DFT results

r2SCAN+rVV10 gives Nb2RhS6 (C2/m) an exfoliation energy normalised by in-plane area of 23.5 meV/Å^2, an E_exf per atom of 76 meV per atom, a single-layer electronic density of states at the Fermi energy of 0.21 per eV per atom, a monolayer WF of 6.14 eV and a monolayer thickness between outermost atomic centers of 3.66 Å.
r2SCAN+rVV10 predicts that AgReO2F4 (P-421m) has an exfoliation energy normalised by in-plane area of 17.9 meV/Å^2, an E_exf per atom of 27 meV per atom and a single-layer ionisation potential of 7.63 eV.
r2SCAN+rVV10 gives ZnBrCl (Pmm2) an exfoliation energy normalised by in-plane area of 12.3 meV/Å^2, an E_exf per atom of 57 meV per atom, a vacuum level difference between the two sides of the monolayer of 0.19 eV and a monolayer thickness between outermost atomic centers of 2.84 Å.
r2SCAN+rVV10 gives ZnIn2TeS3 (P2/m) an exfoliation energy normalised by in-plane area of 17.0 meV/Å^2, an E_exf per atom of 33 meV per atom, a single-layer ionisation potential of 5.87 eV and a monolayer electron affinity χ of 4.49 eV.